Hf₂W [I4/mmm, tetragonal]
functional: r2SCAN
density: 15.03 g/cm³
mean distance to the nearest neighbour: 2.850 Å
lattice constant a: 3.384 Å
lattice constant c: 10.44 Å
mean distance from the Hf site to its 14 nearest neighbours: 3.178 Å

LaLuIr₄B₄N₂ [Cmmm, orthorhombic]
functional: r2SCAN
density: 12.84 g/cm³
mean distance to the nearest neighbour: 1.916 Å
lattice constant a: 5.443 Å
lattice constant b: 10.07 Å
lattice constant c: 5.446 Å
mean distance from La to its 4 nearest neighbours: 2.722 Å

MgS [P3m1, trigonal]
functional: r2SCAN
density: 2.063 g/cm³
mean distance to the nearest neighbour: 2.450 Å
lattice constant a: 4.019 Å
lattice constant c: 19.46 Å
mean distance from the S site to its 4 nearest neighbours: 2.452 Å
measured: MgS (cubic, Fm-3m): density = 2.68 g/cm³ (theoretical density)

LaZr3 [Cmmm]
functional: PBEsol
density: 7.097 g/cm³
mean distance to the nearest neighbour: 3.185 Å
lattice constant a: 6.370 Å
lattice constant b: 9.434 Å
lattice constant c: 3.213 Å
mean distance from the Zr site to its 12 nearest neighbours: 3.245 Å

Rb₂PdF₂IBr [Pm, monoclinic]
functional: r2SCAN
density: 4.308 g/cm³
mean distance to the nearest neighbour: 2.411 Å
lattice constant a: 7.017 Å
lattice constant b: 4.110 Å
lattice constant c: 7.073 Å
β of the conventional cell: 99.39 °

HfLiNi [I4mm, tetragonal]
functional: r2SCAN
density: 8.953 g/cm³
mean distance to the nearest neighbour: 2.589 Å
lattice constant a: 3.278 Å
lattice constant c: 8.427 Å
mean distance from the Li site to its 10 nearest neighbours: 2.752 Å

HfSi₂GeS₈ [Cmm2, orthorhombic]
functional: r2SCAN
density: 4.042 g/cm³
mean distance to the nearest neighbour: 2.296 Å
lattice constant a: 8.084 Å
lattice constant b: 8.123 Å
lattice constant c: 7.055 Å

Ba₃MoO₆ [R-3, rhombohedral]
functional: HSE06
density: 5.501 g/cm³
mean distance to the nearest neighbour: 2.135 Å
lattice constant a: 10.27 Å
lattice constant c: 11.99 Å
mean distance from the Ba site to its 6 nearest neighbours: 2.659 Å

RhP [P6₃/mmc, hexagonal]
functional: r2SCAN
density: 7.705 g/cm³
mean distance to the nearest neighbour: 2.437 Å
lattice constant a: 3.528 Å
lattice constant c: 5.355 Å
mean distance from the P site to its 6 nearest neighbours: 2.437 Å

L12 VNi3 [Pm-3m]
functional: r2SCAN
density: 8.570 g/cm³
mean distance to the nearest neighbour: 2.496 Å
lattice constant a: 3.530 Å
mean distance from the Ni site to its 12 nearest neighbours: 2.496 Å

MnCuAl₂ [P4/mmm, tetragonal]
functional: r2SCAN
density: 5.391 g/cm³
mean distance to the nearest neighbour: 2.615 Å
lattice constant a: 3.909 Å
lattice constant c: 3.475 Å
mean distance from the Mn site to its 12 nearest neighbours: 2.665 Å

Zn₃HfTi₂N₆ [C2/m, monoclinic]
functional: HSE06
density: 7.489 g/cm³
mean distance to the nearest neighbour: 2.108 Å
lattice constant a: 5.332 Å
lattice constant b: 9.274 Å
lattice constant c: 5.259 Å
β of the conventional cell: 109.0 °

CsSnSb [R3m]
functional: r2SCAN
density: 4.909 g/cm³
mean distance to the nearest neighbour: 3.256 Å
lattice constant a: 4.474 Å
lattice constant c: 21.86 Å
mean distance from the Cs site to its 14 nearest neighbours: 4.216 Å

Ca₆SeTe₂S₃ [C2, monoclinic]
functional: HSE06
density: 3.472 g/cm³
mean distance to the nearest neighbour: 2.884 Å
lattice constant a: 7.346 Å
lattice constant b: 12.68 Å
lattice constant c: 7.343 Å
β of the conventional cell: 110.3 °

Ca₂PdO₄ [Cmmm, orthorhombic]
functional: HSE06
density: 4.189 g/cm³
mean distance to the nearest neighbour: 2.117 Å
lattice constant a: 6.803 Å
lattice constant b: 9.182 Å
lattice constant c: 3.181 Å
mean distance from the Ca site to its 6 nearest neighbours: 2.341 Å

Sc₃Y₂N₅ [Immm, orthorhombic]
functional: PBEsol
density: 5.115 g/cm³
mean distance to the nearest neighbour: 2.272 Å
lattice constant a: 3.260 Å
lattice constant b: 4.654 Å
lattice constant c: 16.38 Å
mean distance from the Y site to its 6 nearest neighbours: 2.368 Å

WNb₅ [C2/m, monoclinic]
functional: r2SCAN
density: 10.21 g/cm³
mean distance to the nearest neighbour: 2.814 Å
lattice constant a: 9.849 Å
lattice constant b: 4.630 Å
lattice constant c: 5.644 Å
β of the conventional cell: 125.0 °

PdAu₂InSb₂ [P-4m2, tetragonal]
functional: r2SCAN
density: 10.31 g/cm³
mean distance to the nearest neighbour: 2.822 Å
lattice constant a: 4.673 Å
lattice constant c: 6.333 Å
mean distance from the Pd site to its 4 nearest neighbours: 2.824 Å

NaAg₃TiS₄ [P-43m, cubic]
functional: r2SCAN
density: 3.970 g/cm³
mean distance to the nearest neighbour: 2.453 Å
lattice constant a: 6.024 Å
mean distance from the Ti site to its 4 nearest neighbours: 2.319 Å

Ne [Pm-3n, cubic]
functional: HSE06+D3
remark: doubtful: two programs disagree under rVV10
density: 1.744 g/cm³
mean distance to the nearest neighbour: 2.757 Å
lattice constant a: 5.356 Å
mean distance from the Ne site to its first shell of neighbours: 3.086 Å
measured: Ne (solid, Fm-3m): density = 1.45 g/cm³

GeCu₃ [P6₃/mmc, hexagonal]
functional: r2SCAN
density: 8.830 g/cm³
mean distance to the nearest neighbour: 2.569 Å
lattice constant a: 5.238 Å
lattice constant c: 4.167 Å
mean distance from the Ge site to its 12 nearest neighbours: 2.602 Å
measured: a = 4.169, c = 7.499 Å (D0_18, phase stable above 636 C)

TaNb₅Si₂ [P-4m2, tetragonal]
functional: r2SCAN
density: 8.788 g/cm³
mean distance to the nearest neighbour: 2.602 Å
lattice constant a: 5.077 Å
lattice constant c: 5.144 Å
mean distance from Nb to its 14 nearest neighbours: 2.965 Å
mean distance from Ta to its 14 nearest neighbours: 2.955 Å

MgTi₂Zr [P4mm, tetragonal]
functional: r2SCAN
density: 4.390 g/cm³
mean distance to the nearest neighbour: 2.896 Å
lattice constant a: 2.954 Å
lattice constant c: 9.155 Å
mean distance from the Ti site to its 12 nearest neighbours: 2.969 Å

Rb2V2Br3Cl3 [Pm]
functional: r2SCAN
remark: not the ground state; doubtful: two programs disagree under PBEsol
density: 3.559 g/cm³
mean distance to the nearest neighbour: 2.753 Å
lattice constant a: 7.237 Å
lattice constant b: 6.304 Å
lattice constant c: 7.262 Å
mean distance from Br to its 2 nearest neighbours: 2.648 Å